When rhombohedral CdAlAsSe [R3m, no. 160] (carriers: holes) is calculated with PBEsol, with HSE06's band energies, the μp along the axis of maximum hole mobility, from full matrix elements is 200 cm2/V·s, the μp in the basal plane of a uniaxial (tetragonal, trigonal or hexagonal) crystal is 200 cm2/V·s, the c-axis hole mobility (tetragonal, trigonal or hexagonal crystal) is 68 cm2/V·s, the hole weighted mobility μw (mobility × DOS mass^(3/2)) is 46 cm2/V·s, the momentum relaxation time τm for holes is 44 fs and the magnitude of the thermoelectric power α for hole doping of 10¹⁸ cm⁻³ within that model is 370 μV/K.